DFT results

Within r²SCAN+rVV10, the reaction As-As + H2O → As-OH + H-As of one molecule with one As-As bond in As2Se3 (amorphous) (at one 2.52 Å bond picked for a low transition state, with the attacked As bonded to 2 Se and 1 As, and the leaving As to 2 Se and 1 As at angles of 86° and 96° to the bond, before the molecule comes) (remark: a learned potential made the glass) is found to have a Bader effective charge of the As being attacked of 0.39 e and an atoms-in-molecules (AIM) net charge of the leaving arsenic of 0.36 e.